Computed values

| Compound | Symmetry | Functional | net magnetization [μB/atom] |
|---|---|---|---|
| Ni5Si | Cmmm, #65 | rev-vdW-DF2 | 0.1 |